Computed values

Compound	Symmetry	System	Theory	Result
tetragonal AgHoTe2	P-421m	-	r2SCAN+rVV10	V/N 29 Å³ per atom
tetragonal sodium metagallate	I-42d	-	DFT-r2SCAN	DOS effective mass of electrons mde 0.367 m_e; effective electron mass mn* in the direction of lowest mass 0.349 m_e; effective electron mass mn* in the direction of largest mass 0.386 m_e; CB to CB+1 separation ΔE at the CBM k-point 4.50 eV; hole density-of-states effective mass 1.871 m_e; lowest hole effective mass in any crystal direction 1.156 m_e
cubic LiMgAuIn	F-43m	-	DFT-r2SCAN	width of the transparency window above the lowest plasmon 0.00 eV; spectral width of the hyperbolic region 0.00 eV; chroma C* 28; L* value 61; colour coordinate a* -7; b* -27
Rb2TiPdAs2	P-4m2	-	r2SCAN+rVV10	formation energy -0.7 eV/atom
orthorhombic YNiSi3	Cmmm	-	r2SCAN+rVV10	spectral width of the hyperbolic region 0.00 eV; chroma C* 0.00; L* value 77; colour coordinate a* 0.00; b* 0.00; smallest principal value of ħω_p 2.61 eV
orthorhombic Ba2GeP	Pnma	-	r2SCAN+rVV10	net magnetic moment μ 0.0 μB per atom
tetragonal BaNb7O9	P4/mmm	-	DFT-r2SCAN	flat-surface solar absorptance 53 %; visible light transmittance of a film 200 nm thick 0.0 %; second-highest principal plasma energy divided by the highest 1
cubic Ba2YAuO6	Fm-3m	-	DFT-r2SCAN	V/N 15 Å³ per atom
cubic K2MgZnF6	Fm-3m	-	r2SCAN+U	formation energy -3.2 eV/atom
orthorhombic divanadium pentoxide	Pna21	-	DFT-r2SCAN	shear modulus 31.7 GPa; Young modulus 71.9 GPa
orthorhombic KBi3O4Cl2	Amm2	-	HSE06 with spin-orbit coupling	offset of the smallest direct gap above the band gap from the HSE06 hybrid functional with spin-orbit interaction 0.29 eV; valley splitting energy at the top of the valence band with the HSE06 hybrid functional 44 meV
V3CAs	Cmcm	-	DFT-r2SCAN	spectral width of the hyperbolic region 0.00 eV; chroma C* 7; L* value 80; colour coordinate a* 1; b* 7; smallest principal value of ħω_p 3.02 eV
hexagonal LiMgIr	P63/mmc	wavelength: 633, thickness: 10	DFT-PBEsol	smallest principal value of ħω_p 4.65 eV; second-highest principal plasma energy divided by the highest 0.70; optical reflectance for 633 nm light 64 %; plasmonic figure of merit −ε′/ε″ at 633 nm 0.21; L* value 85; colour coordinate a* -6
orthorhombic PdTl2Po2	Pbam	-	r2SCAN+rVV10	calculated band gap Eg 0.0 eV
orthorhombic AlSeBr	Pmn21	-	r2SCAN+D4	lowest optic-mode frequency ω_opt,min 46 1/cm; top of the phonon spectrum at Γ with the LO–TO correction applied 470 1/cm; total hyperbolic bandwidth 106 1/cm; lowest polar transverse optical phonon frequency ωTO 60 1/cm
LiAlBr4	Cmcm	-	DFT (LDA)	electronic contribution to the dielectric constant 3.57; minimum optical phonon frequency at q = 0 43 1/cm; top of the phonon spectrum at Γ with the LO–TO correction applied 449 1/cm; total hyperbolic bandwidth 178 1/cm